{"compound": "Ge", "space_group": "Fd-3m", "system": "interstitial He at the extrinsic stacking fault on (111), charge 0", "method": "HSE06 on r2SCAN geometries (VASP)", "remark": "not checked against measurements", "segregation energy E_seg for the most favourable site at or adjacent to the fault (negative for binding) [eV]": -0.273}
{"compound": "GaN(101̄0) slab with each top Ga terminated by a single NH₂ and each top N by a single H", "system": "C atom (in C6H6N; bonded to H and 2 C; one of 5 alike) of the adsorbed product of the step NH2* + aniline → NHPh* + NH3, areal coverage of 1.01 per square nanometer", "method": "HSE06 ΔSCF on r2SCAN+rVV10 geometries", "remark": "not checked against measurements; the product may have lower forms", "core-level C 1s binding-energy shift (relative to C bonded to H and 2 C in gaseous aniline, 1.39 and 1.40 Å from its heavy neighbours) [eV]": -1.63}
{"compound": "gaseous RuH2Cl2⁺", "system": "quartet, rearranged, cation of: dichlorodihydridoruthenium", "method": "ωB97X-D3(BJ)", "shortest Ru–H interatomic distance [Å]": 1.546, "shortest Ru–Cl interatomic distance [Å]": 2.121}
{"compound": "reaction of adsorbed cyclo[CCHCH(O)CHCHCH] with adsorbed O to adsorbed cyclo[CCCH(O)CHCHCH] and OH on Mo(321)", "method": "harmonic transition-state theory on optB88-vdW//rev-vdW-DF2", "remark": "the same calculation in rev-vdW-DF2 missed its lab check on barriers", "200 °C forward rate constant per site at unit coverages, log10(k/s⁻¹)": 1.5, "300 °C forward rate constant per site at unit coverages, log10(k/s⁻¹)": 3.6, "400 °C forward rate constant per site at unit coverages, log10(k/s⁻¹)": 5.0, "log10 k_b (s⁻¹ per site, unit coverages) at 300 °C": 2.2}
{"compound": "HF-induced splitting of the Si–N bond in a water-solvated silicon nitride cluster (Si(NH₂)₃-NH₂)", "system": "3 added explicit waters, c(etchant) = 1 mol/L, along the associative path", "method": "ωB97M-V/SMD//B3LYP-D4", "remark": "this method missed its lab check", "relative Gibbs energy of the pre-reactive complex (25 °C, separated reactants as zero) [kJ/mol]": -1.8, "G_rel of the 1st TS (forming Si–F bond, 25 °C, zero at separated reactants) [kJ/mol]": 5.6, "Gibbs free energy of the intermediate (adduct) relative to the separated reactants at 25 °C [kJ/mol]": -48.8, "Gibbs free energy of TS2 (Si–N bond cleavage) relative to the separated reactants at 25 °C [kJ/mol]": -32.3, "Gibbs free energy change from the separated reactants to the product complex at 25 °C [kJ/mol]": -97.4}
{"compound": "monoclinic hafnia", "system": "indium-vacancy pair (In_{Hf}–V_{O}), charge -2, spin 1/2, on the O site with 3 Hf at a mean 2.08 Å, about C1 symmetry, nucleus: Hf with 7 O at 2.05 to 2.23 Å, 3.42 Å from the atom with the most spin", "method": "r2SCAN on HSE06 geometries", "remark": "hardly checked against measurements for such a metal; the orbital term is left out, and may be large; the isotropic part lacks core polarization", "isotropic hyperfine coupling constant of ¹⁷⁷Hf [MHz]": 20.5, "dipolar ¹⁷⁷Hf hyperfine coupling constant T (A∥ = a_iso + 2T) [MHz]": -0.67}
{"compound": "bare monoclinic ZrO₂(1̄11) substrate", "system": "ordered monolayer of the thiol C4H10S (R-SH → RS* + H*, R = butyl, H* on a surface anion)", "method": "BEEF-vdW on rev-vdW-DF2 geometries", "remark": "not checked against measurements; a small difference, which magnifies errors; at one density or more, protons moved, so the layer isn't quite the equation's product", "differential reaction energy per molecule from 2.25 to 4.51 molecules/nm² (negative = favorable) [eV]": -0.5}
{"compound": "Al(CH3CH(CH2)CH3)2Cp adsorbed on Al/Co-terminated CoAl(110)", "method": "r2SCAN+rVV10//rev-vdW-DF2", "remark": "the same calculation in rev-vdW-DF2 missed its lab check; the slab's lower magnetic state isn't used", "formation energy E_f with respect to Al(CH₃CH(CH₂)CH₃)2Cp(g) [eV]": -3.52, "formation energy E_f with respect to solid aluminum and gaseous CH₄ and H₂ [eV]": 8.75}
{"compound": "orthorhombic Hf₀.₅Zr₀.₅O₂ sandwiched between W(001) electrodes", "system": "W atom (bonded to 8 W at 2.55 to 3.27 Å and 2 Hf at 2.80 to 3.18 Å; in the electrode's outer plane that the polarization points towards) in a stack", "method": "r2SCAN ΔSCF", "remark": "atoms' shifts narrowly missed their lab check; one small model of the interface", "W 4f7/2 CEBE (zero at E_F, scale calibrated to one measured line) [eV]": 30.57, "W 4f CLS vs. mean BE inside the electrode [eV]": -0.40}
{"compound": "amorphous Ta₂O₅ surface with an OH density of 4.7 nm⁻²", "system": "bis(ethylcyclopentadienyl)ruthenium adsorbed on a full inhibitor layer of aniline (bound by aniline + OH* → C6H6N* + H2O; 3.9 per nm²), surface cell area 1.27 nm²", "method": "ωB97M-V//r2SCAN+rVV10", "remark": "not checked against measurements; one patch of a glass that a learned potential made; the slab has a lower form", "molecular adsorption energy (negative if bound) [eV]": -0.87}
{"compound": "clean RuAl(110) surface", "system": "Hf atom (bonded to 4 Cl, and to Al of the surface) of intact adsorbed HfCl4, areal coverage of 1.00 per square nanometer", "method": "PBEsol ΔSCF on r2SCAN+rVV10 geometries", "remark": "its lab check passed, but had no case like this; its calibration, in a metal, may not carry over; at best metastable, as a reacted form is lower; less sure for a transition metal in a compound", "hafnium 4f7/2 electron binding energy below the Fermi level after calibration against a single experimental peak [eV]": 15.40}
{"compound": "Si₂Cl₆(ads) → SiCl₂SiCl₃(ads) + Cl(ads) on CoSi(100) with mixed Co/Si termination", "method": "harmonic transition-state theory on rev-vdW-DF2", "remark": "this method missed its lab check on barriers", "log10 of the forward rate constant in s⁻¹ at 200 °C": 11.2, "log10 of the forward rate constant in s⁻¹ at 300 °C": 11.5, "log10 of the forward rate constant in s⁻¹ at 400 °C": 11.7, "log10 of the reaction probability per incident gas molecule at 300 °C": 0.0}